When Sc3Ge7 (Cmmm, #65) is calculated with DFT-r2SCAN, the unscreened plasma frequency is 4.7 eV, the root-mean-square Fermi velocity is 0.70 ×10⁶ m/s, the ħω_ln is 15 meV, the α²F(ω)/ω-weighted RMS phonon energy is 18 meV, the Eliashberg function moment 2∫ω α²F(ω) dω is 170 meV² and the phonon energy at which the cumulative electron-phonon coupling λ(ω) reaches half its total is 16 meV.

When Ca6Mg2O (Fm-3m, #225) is calculated with DFT-r2SCAN, the unscreened plasma frequency is 3.0 eV, the root-mean-square Fermi velocity is 0.32 ×10⁶ m/s, the ħω_ln is 15 meV, the α²F(ω)/ω-weighted RMS phonon energy is 18 meV, the Eliashberg function moment 2∫ω α²F(ω) dω is 100 meV² and the phonon energy at which the cumulative electron-phonon coupling λ(ω) reaches half its total is 18 meV.

When paolovite (Pd2Sn) is calculated with DFT-r2SCAN, the unscreened plasma frequency is 5.0 eV, the root-mean-square Fermi velocity is 0.66 ×10⁶ m/s, the ħω_ln is 8.5 meV, the α²F(ω)/ω-weighted RMS phonon energy is 11 meV, the Eliashberg function moment 2∫ω α²F(ω) dω is 48 meV² and the phonon energy at which the cumulative electron-phonon coupling λ(ω) reaches half its total is 8.9 meV.

When Ta3Al2C (P4132) is calculated with DFT-r2SCAN, the unscreened plasma frequency is 2.2 eV, the root-mean-square Fermi velocity is 0.31 ×10⁶ m/s, the sum of the spin-up and spin-down DOS at the Fermi energy is 0.28 per eV per atom, the electron–phonon mass-enhancement parameter λ is 0.30, the transport e-ph coupling strength (λ_tr) is 0.32 and the energy below which phonons contribute 50% of the transport coupling constant λ_tr is 17 meV.

When Sr2PdPt2 (Immm, #71) is calculated with PBEsol with spin–orbit coupling, the unscreened plasma frequency is 3.1 eV, the root-mean-square Fermi velocity is 0.48 ×10⁶ m/s, the ħω_ln is 11 meV, the α²F(ω)/ω-weighted RMS phonon energy is 13 meV, the Eliashberg function moment 2∫ω α²F(ω) dω is 34 meV² and the phonon energy at which the cumulative electron-phonon coupling λ(ω) reaches half its total is 11 meV.

When Nb3SiC (Cmcm, #63) is calculated with DFT-r2SCAN, the unscreened plasma frequency is 3.6 eV, the root-mean-square Fermi velocity is 0.41 ×10⁶ m/s, the ħω_ln is 25 meV, the α²F(ω)/ω-weighted RMS phonon energy is 34 meV, the Eliashberg function moment 2∫ω α²F(ω) dω is 530 meV² and the phonon energy at which the cumulative electron-phonon coupling λ(ω) reaches half its total is 23 meV.

When YZnSn (P63/mmc, #194) is calculated with DFT-r2SCAN, the unscreened plasma frequency is 2.2 eV, the root-mean-square Fermi velocity is 0.53 ×10⁶ m/s, the ħω_ln is 14 meV, the α²F(ω)/ω-weighted RMS phonon energy is 16 meV, the Eliashberg function moment 2∫ω α²F(ω) dω is 37 meV² and the phonon energy at which the cumulative electron-phonon coupling λ(ω) reaches half its total is 16 meV.

When Ag2Au3 (I4/mmm, #139) is calculated with DFT-r2SCAN, the unscreened plasma frequency is 8.5 eV, the root-mean-square Fermi velocity is 1.36 ×10⁶ m/s, the ħω_ln is 9.3 meV, the α²F(ω)/ω-weighted RMS phonon energy is 11 meV, the Eliashberg function moment 2∫ω α²F(ω) dω is 24 meV² and the phonon energy at which the cumulative electron-phonon coupling λ(ω) reaches half its total is 9.5 meV.

We ran DFT-r2SCAN on delta-Ni2Al3 and found that its a-axis plasma energy is 5.8 eV and its plasma frequency ω_p along c is 4.5 eV.

When cubic Laves phase LaMg2 is calculated with DFT-r2SCAN, the unscreened plasma frequency is 3.4 eV, the root-mean-square Fermi velocity is 0.42 ×10⁶ m/s, the sum of the spin-up and spin-down DOS at the Fermi energy is 0.73 per eV per atom, the electron–phonon mass-enhancement parameter λ is 0.55, the transport e-ph coupling strength (λ_tr) is 0.53 and the energy below which phonons contribute 50% of the transport coupling constant λ_tr is 7.3 meV.

We ran PBEsol with spin–orbit coupling on Hf3AlN (Cmcm, #63) and found that its a-axis plasma energy is 5.5 eV, its ħω_p,b is 1.9 eV and its plasma frequency ω_p along c is 3.1 eV.

We ran DFT-r2SCAN on C15 ThMg2 and found that its unscreened plasma frequency is 3.7 eV, its root-mean-square Fermi velocity is 0.41 ×10⁶ m/s, its sum of the spin-up and spin-down DOS at the Fermi energy is 0.79 per eV per atom, its electron–phonon mass-enhancement parameter λ is 0.66, its transport e-ph coupling strength (λ_tr) is 0.65 and its energy below which phonons contribute 50% of the transport coupling constant λ_tr is 6.5 meV.